{"formula": "bulk ZnF2", "sg": "P42/mnm", "case": "etch reaction ZnF2(s) + PMe3(g) → ZnF2(PMe3)(g)", "xc": "ωB97M-V//r²SCAN+rVV10", "remark": "only r2SCAN+rVV10 has a lab check's verdict", "overall reaction energy per atom removed [eV]": 1.73}
{"formula": "AlHCl2(a) → AlHCl(a) + Cl(a) on the Co(0001) facet", "xc": "RPBE//rev-vdW-DF2", "remark": "a bond is so stretched that an adsorbate may be little more than its pieces; the path may not begin at the reactant's pose; the top lies below the separated reactants or products", "forward activation barrier from the adsorbed reactant [eV]": -0.02}
{"formula": "amorphous mixed oxide of indium, gallium and zinc in the atomic proportions 1:1:4", "case": "Zn atom (bonded to 4 O; 3.63 Å from the defect) at an O vacancy holding one H (charge -1; as H on metal; the missing O was bonded to 4 Zn; nearest metals Zn at 1.1 Å, Zn at 1.6 Å, Zn at 2.2 Å, Zn at 3.2 Å and Zn at 3.3 Å)", "xc": "HSE06 on r²SCAN geometries", "remark": "such values missed their lab check; a learned potential made the glass; metals trap two of the electrons, and in HSE06 such forms are almost never as stable as charge +1; includes a lasting rearrangement of the glass", "nuclear quadrupole coupling constant C_Q of ⁶⁷Zn [MHz]": -21.7}
{"formula": "OH⁻ attack in aqueous solution that breaks the Si–Si bond of Si(OH)F-Si on a (100)-type edge of a ten-atom silicon cage passivated with hydrogen", "case": "associative attack at 1 molar etchant, with 3 more water molecules included explicitly", "xc": "ωB97M-V/C-PCM//B3LYP-D4", "remark": "this method missed its lab check", "reactant-complex free energy at 25 °C, referenced to the free reactants [kJ mol⁻¹]": -29.4, "ΔG_TS1 referenced to the separate reactants (Si–O bond making and H transfer, T = 25 °C) [kJ mol⁻¹]": 23.6, "Gibbs free energy of the first intermediate (adduct) relative to the separated reactants at 25 °C [kJ mol⁻¹]": -35.4, "relative Gibbs energy of TS2 (Si-Si cleavage, 25 °C, separated reactants = 0) [kJ mol⁻¹]": -37.8, "G_rel of intermediate 2 after bond scission and attachment of a new group to the center (25 °C, reference: separated reactants) [kJ mol⁻¹]": -53.8, "G_rel of the 3rd TS (H transfer, T = 25 °C, zero at separated reactants) [kJ mol⁻¹]": -36.5}
{"formula": "H-free amorphous silicon oxycarbide with 9 at.% C (Si42C10O64 model)", "case": "reaction Si-O + HF → Si-F + H-O of one molecule with one Si-O bond, at a typical Si–O–Si linkage of 134°, breaking bond 1.63 Å, target Si bonded to 4 O, leaving O to 2 Si", "xc": "r²SCAN+rVV10", "remark": "not checked against measurements; the glass is a bond-switching model", "E(pre-reaction complex) − E(empty glass) − E(free molecule) [eV]": -0.45}
{"formula": "a vacancy of O at the 180° domain wall on (110) in polar orthorhombic (Pca21) HfO2", "case": "with the tetragonal pattern reversed and the polar layers in register, charge 0, defect at (0.25, 0.75, 0.25) of the non-polar parent's cell, 3-fold O site, one defect per 73 Å² of wall", "xc": "PBEsol on r²SCAN+rVV10 geometries", "remark": "not checked against measurements", "E_bind (defect–wall, positive when attractive) [eV]": 0.297, "energy difference between the two domains (absolute value) [eV]": 0.002}
{"formula": "Si–C bond cleavage by aqueous OH⁻ in the low-k organosilicate cluster model Si(OSiH3)(OH)2-CH3", "case": "associative attack at 1 molar etchant, with 3 more water molecules included explicitly", "xc": "ωB97M-V/SMD//B3LYP-D4", "remark": "this method missed its lab check; B3LYP-D4 and ωB97M-V disagree, so the saddle may be misplaced", "contribution of the gas-phase electronic energy to Δ‡G at T = 25 °C [kJ mol⁻¹]": 115.2, "continuum solvation term of the activation Gibbs energy ΔG‡ at 25 °C [kJ mol⁻¹]": 14.5, "zero-point energy contribution to the Gibbs free energy of activation at 25 °C [kJ mol⁻¹]": -4.4, "thermal enthalpy term ΔH‡_therm of the Gibbs energy of activation at 25 °C [kJ mol⁻¹]": -0.1, "−TΔS contribution to ΔG‡ at 25 °C [kJ mol⁻¹]": 0.3}
{"formula": "ZrO2 (polar orthorhombic, No. 29) doped with Sc on 3.12% of cation sites and F on 1.56% of anion sites", "case": "zero external stress, random alloy modelled by one Zr31ScO63F SQS", "xc": "hybrid DFT (HSE06)", "remark": "not checked against measurements", "bulk modulus (Voigt–Reuss–Hill average) [GPa]": 207, "Hill average of the shear modulus, μH [GPa]": 108}
{"formula": "an adlayer of IrCp on Al/Ir-terminated IrAl(110)", "case": "1.02 nm² cell", "xc": "rev-vdW-DF2", "work function Φ at 3.9 nm⁻² [eV]": 3.59, "mean Bader charge per adsorbate at 3.9 per nm² [e]": -0.58}
{"formula": "gadolinium-doped Hf0.5Zr0.5O2 in the polar Pca2_1 phase, Gd on 6.25% of cation sites with compensating V_O on 1.56% of O sites", "case": "coherently strained (111) film, -3% biaxial, disorder represented by one Hf15Zr15Gd2O63 quasirandom cell, single ferroelectric domain, 1-axis long, 3-axis parallel to the fluorite-referenced polarization", "xc": "DFT (PBEsol)", "remark": "not checked against measurements", "d33,eff of a clamped film along the film normal [pm/V]": -5.61}
{"formula": "pristine TiN(100)", "case": "reaction [C4H12NSi]* + Mo(NMe2)4 → NMe2* + [C4H12NSi]Mo(NMe2)3* (Mo(NMe2)4 = tetrakis(dimethylamido)molybdenum) at a full inhibitor layer of bis(dimethylamino)dimethylsilane (bound by SiMe2(NMe2)2 → SiC4H12N* + C2H6N*; 1.1 per nm²), less one molecule per cell,, 1.78 nm² surface unit cell, gas-phase pressure of 10 Pa", "xc": "transition-state theory on rev-vdW-DF2//r²SCAN+rVV10", "remark": "not checked against measurements; from a constrained structure, not a true saddle; the final products' energy is unknown; with estimated vibrations", "log10 of the site-normalized net reaction rate in s⁻¹ at 150 °C, with competing channels neglected": -55.8, "log10 of the site-normalized net reaction rate in s⁻¹ at 250 °C, with competing channels neglected": -42.7, "log10 of the site-normalized net reaction rate in s⁻¹ at 350 °C, with competing channels neglected": -33.8}
{"formula": "InP", "case": "magnesium interstitial defect (Mg_i), at the energy minimum of the migration path", "xc": "DFT (PBEsol)", "remark": "the same calculation in r2SCAN missed its lab check", "isotropic elastic dipole in charge state +2 with the Fermi level at the VBM (positive for lattice expansion) [eV]": 8.3}
{"formula": "PCl3 adsorbed on a bare anatase TiO2(101) slab", "case": "adsorbed as the whole molecule, 0.86 per square nanometre", "xc": "r²SCAN+rVV10", "remark": "at best metastable, as a reacted form is lower in r2SCAN+rVV10", "surface distortion energy [eV]": 0.04, "E(adsorbate in adsorbed geometry) − E(relaxed free adsorbate) [eV]": 0.02, "interaction energy between the deformed adsorbate and the deformed surface [eV]": -0.79, "ΔEc,nl on adsorption (nonlocal dispersion term) [eV]": -0.35, "ZPE change on adsorption [eV]": 0.02, "largest harmonic wavenumber of the adsorbed species [cm⁻¹]": 507}
{"formula": "an adlayer of atomic P on Al-terminated RuAl(100)", "case": "1.07 nm² cell", "xc": "rev-vdW-DF2", "remark": "not checked against measurements", "average formation energy per adsorbate with respect to PH3 and H2 gases, 16.7 adsorbates/nm² [eV]": -0.36, "average formation energy per adsorbate with respect to PH3 and H2 gases, 22.3 adsorbates/nm² [eV]": 0.03}
{"formula": "Co(CO)2⁺ + NO + 2e⁻ channel in electron ionization of gas-phase Co(CO)2(NO)", "xc": "ωB97M-V//ωB97X-D3(BJ)", "remark": "not checked against measurements; unsure, as CCSD(T) disagrees; spin-contaminated", "thermochemical reaction threshold ΔE(0 K) [eV]": 8.16}
{"formula": "Ru(0001), with a quarter layer of O in hcp hollows (2×2)", "case": "surface O atom (bonded to Ru, and to Si of the adsorbate; 0.8 Å above the adsorbate-free surface's top heavy atom) beside reacted SiH3Cl (split into ClHSi (on O and Ru) and 2 × H (on Ru)), coverage 0.99 per nm²", "xc": "r²SCAN on r²SCAN+rVV10 geometries", "remark": "other products may be lower", "net Bader charge of the oxygen atom in the ground state [e]": -1.32, "QTAIM charge of O in the presence of the core hole, including the hole's charge [e]": -0.85}
{"formula": "reaction 5/4 Mo3Si(s) + SiH4(g) → 3/4 Mo5Si3(s) + 2 H2(g)", "xc": "RPBE//rev-vdW-DF2", "remark": "not checked against measurements", "ΔE_rxn (electronic) [eV]": -0.76, "Gibbs reaction energy at 200 °C, all gases at 1 bar each [eV]": -1.28, "Gibbs reaction energy at 300 °C, all gases at 1 bar each [eV]": -1.38, "Gibbs reaction energy at 400 °C, all gases at 1 bar each [eV]": -1.49}
{"formula": "the gas-phase silylation WF6 + Si2H6 → W(SiH3)F5 + SiH3F", "xc": "transition-state theory with Eckart tunneling on ωB97M-V//ωB97X-D3(BJ)", "remark": "not checked against measurements", "decadic logarithm of the fraction of reactive collisions in the infinite-pressure limit at 100 °C": -32.4, "decadic logarithm of the fraction of reactive collisions in the infinite-pressure limit at 200 °C": -26.6, "decadic logarithm of the fraction of reactive collisions in the infinite-pressure limit at 300 °C": -22.9, "decadic logarithm of the fraction of reactive collisions in the infinite-pressure limit at 400 °C": -20.2}
{"formula": "gas-phase reaction MoOF4 + Si(OH)(CH3)(OSiH3)2 → Mo(OSi(CH3)(OSiH3)2)(OH)F4", "case": "second reactant: a molecular model of a silanol beside a methyl; surface modeled: a low-k organosilicate", "xc": "transition-state theory with Eckart tunneling on r²SCAN-D4//ωB97X-D3(BJ)", "remark": "not checked against measurements", "log10 of the bimolecular rate constant in cm³/(molecule·s) at 100 °C (high-pressure limit)": -24.2, "log10 of the bimolecular rate constant in cm³/(molecule·s) at 200 °C (high-pressure limit)": -22.7, "log10 of the bimolecular rate constant in cm³/(molecule·s) at 300 °C (high-pressure limit)": -21.6, "log10 of the bimolecular rate constant in cm³/(molecule·s) at 400 °C (high-pressure limit)": -20.9}
{"formula": "gaseous GeHI3", "case": "name: triiodogermane", "xc": "ωB97M-V//ωB97X-D3(BJ)", "I 5p character of the added electron's orbital in the geometry-optimised anion [%]": 58, "Ge 4s character of the added electron's orbital in the geometry-optimised anion [%]": 24, "Ge 4p character of the added electron's orbital in the geometry-optimised anion [%]": 13, "root-mean-square radius of the excess electron's orbital at the optimized anion geometry [Å]": 2.8}
{"formula": "GaAs", "sg": "F-43m", "case": "recoiling As atom, bonded to 4 Ga, 144-atom cell at 0 K, kicked along [0.32 -0.48 1], 26° from pointing at a bonded neighbour, on a line that passes 1.1 Å from the Ga atom 2.2 Å ahead, one trajectory after a recoil of 17.2 eV", "xc": "PBEsol on r²SCAN geometries", "remark": "not checked against measurements", "stored defect energy after relaxation [eV]": 4.46}
{"formula": "AlHF2(a) → AlF2(a) + H(a) on the Ir(111) facet", "xc": "optB88-vdW//rev-vdW-DF2", "remark": "this method puts whole depositions too far uphill; a bond is so stretched that an adsorbate may be little more than its pieces", "reaction energy relative to isolated adsorbed species, without coadsorbate interactions [eV]": 0.12}
{"formula": "AlN(10-10), with one NH2 on each top Al and one H on each top N", "case": "reaction N-H* + N-Hf(NH2)3* → (N)2Hf(NH2)2* + NH3 (condensation; following N-H* + HfCl4 → N-HfCl3* + HCl and then N-HfCl3* + NH3 → N-HfCl2(NH2)* + HCl and then N-HfCl2(NH2)* + NH3 → N-HfCl(NH2)2* + HCl and then N-HfCl(NH2)2* + NH3 → N-Hf(NH2)3* + HCl; the grafted Hf is bonded to one NH and one NH2 of the surface), 0.93 nm² cell", "xc": "transition-state theory on rev-vdW-DF2//r²SCAN+rVV10", "remark": "not checked against measurements; the products lie above the transition state", "common logarithm of the reaction rate constant over the barrier (s⁻¹) at T = 100 °C": 7.3, "common logarithm of the reaction rate constant over the barrier (s⁻¹) at T = 200 °C": 8.3, "common logarithm of the reaction rate constant over the barrier (s⁻¹) at T = 300 °C": 9.0, "common logarithm of the reaction rate constant over the barrier (s⁻¹) at T = 400 °C": 9.5}
{"formula": "hydroxylated α-cristobalite SiO2(101) (single silanols, 4.9 OH/nm²)", "case": "surface O atom (bonded to H and Si, and to Ir of the adsorbate; level with the adsorbate-free surface's top heavy atom) beside the adsorbed product of the step O-H* + Ir(EtCp)(cod) → O-Ir(cod)* + EtCpH (cod = 1,5-cyclooctadiene), surface coverage 0.61 nm⁻²", "xc": "r²SCAN ΔSCF on r²SCAN+rVV10 geometries", "remark": "its lab check passed, but had no case like this; the product may have lower forms", "O 1s BE (vs. E_vac of the adsorbate-free surface, one-point calibration to experiment) [eV]": 539.43, "ΔBE(O 1s) vs. the substrate peak [eV]": 1.46, "O 1s XPS shift due to initial-state effects, measured from the substrate's own peak [eV]": 1.43, "final-state contribution to the O 1s core-level shift relative to the substrate peak [eV]": 0.03}